WS2, sheet, +3% biaxial strain in its plane / HSE06@PBE / calculated smallest direct gap 1.924 eV
GaAl₂P₃ (gallium aluminum phosphide) (space group P3m1, No. 156), using the GaAl₂As₃ cell parameters / DFT-LDA / lowest optical phonon at the zone centre (negative if imaginary) 89.33 cm⁻¹
Pb₂CaWO₆ (lead calcium tungsten oxide) (space group Fm-3m, No. 225) / PET-OMat-S (machine-learned potential) / lowest optical phonon at the zone centre (negative if imaginary) -181.7 cm⁻¹
CsKTeCl₆ (space group F-43m, No. 216), under biaxial strain of +1.5% in the (111) plane / vdW-DF-C09 / calculated smallest direct gap 2.449 eV